{"compound": "Fe2Pt3Ni", "space_group": "P4/mmm", "method": "SevenNet-l3i5 (machine-learned potential)", "formation energy from the elements [eV/atom]": -0.1}
{"compound": "Ta2WMo6", "space_group": "C2/m", "system": "(100) surface, 12.2 Å film", "method": "GGA-PBEsol", "vacuum work function [eV]": 4.0}
{"compound": "Ta2Mo3CrN6", "space_group": "C2/m", "method": "PBEsol+DMFT", "maximum long-time d-shell magnetic moment in the paramagnetic phase [μB]": 0.477, "largest instantaneous d-shell moment m_inst [μB]": 1.813, "m*/m_band": 1.260}
{"compound": "InGaBSb3", "space_group": "Imm2", "system": "(100) slab, 4.1 Å film", "method": "GGA-PBEsol", "conduction band minimum below the vacuum level [eV]": 4.0}
{"compound": "Au2AgZn4", "space_group": "R-3m", "system": "(0001) slab, 6.9 Å film", "method": "HSE12s", "computed energy gap [eV]": 0.0}
{"compound": "NiCu6", "space_group": "P-1", "method": "r²SCAN", "average volume per atom [Å³ per atom]": 11}
{"compound": "Zr12In2BiSb", "space_group": "Fm-3", "method": "r²SCAN", "formation energy from the elements [eV/atom]": -0.3}
{"compound": "samarium oxyfluoride", "space_group": "Pnma", "system": "(001) slab, 6.8 Å film", "method": "GGA-PBEsol", "magnetization M [μB per atom]": 1.7}